Calculations on beryllium hexaaluminate in P2$_{1}$/c with r2SCAN0 yield a volume of 8.5 Å³ per atom.
Calculations on chalcopyrite cadmium tin phosphide with DFT (PBE) yield a formation energy of -0.12 eV per atom. In experiments on CdSnP2 (I-42d), the formation enthalpy is -89.8 kJ/mol.
Calculations on hexagonal close-packed ruthenium with r2SCAN+D3 yield a longitudinal speed of sound of 7.13 km/s, a transverse speed of sound of 4.15 km/s and a Debye temperature of 577 K. Measurements on Ru (P63/mmc) find a longitudinal speed of sound of 6530 m/s, a transverse speed of sound of 3740 m/s (hcp) and a Debye temperature of 600 K (hexagonal).
With PBE0, we obtain for rubidium-intercalated graphite (RbC$_{8}$) a volume of 13.2 Å³ per atom.